LDA gives hexagonal VB<sub>2</sub> (-1.6% biaxial strain in the (0001) plane) a lowest Γ-point phonon frequency excluding acoustic modes (imaginary reported as negative) of 508.6 1/cm.